First-principles data

With r2SCAN, we obtain for BaCaAg (P21/c) an optical transmission window width above the lowest-energy plasmon of 0.00 eV, a width of the photon-energy interval showing hyperbolic behaviour of 0.00 eV, a CIELAB chroma C*ab of 11, a lightness L* of 85, a CIELAB a* of 0.00 and a CIELAB b* of 11.
With r2SCAN, we obtain for Pd12Th3Dy (P4/mmm, tetragonal) an optical transmission window width above the lowest-energy plasmon of 0.20 eV, a width of the photon-energy interval showing hyperbolic behaviour of 0.00 eV, a CIELAB chroma C*ab of 2, a lightness L* of 77, a CIELAB a* of 1 and a CIELAB b* of -2.
With r2SCAN, we obtain for RuCuO4 (Cmmm, orthorhombic) an optical transmission window width above the lowest-energy plasmon of 0.00 eV, a width of the photon-energy interval showing hyperbolic behaviour of 0.03 eV, a CIELAB chroma C*ab of 5, a lightness L* of 73, a CIELAB a* of 4 and a CIELAB b* of -2.
Calculations on Y3LiTe4 (R-3m, rhombohedral) with r2SCAN+rVV10 yield an optical transmission window width above the lowest-energy plasmon of 0.09 eV, a width of the photon-energy interval showing hyperbolic behaviour of 0.42 eV, a CIELAB chroma C*ab of 16, a lightness L* of 50, a CIELAB a* of 1 and a CIELAB b* of -16.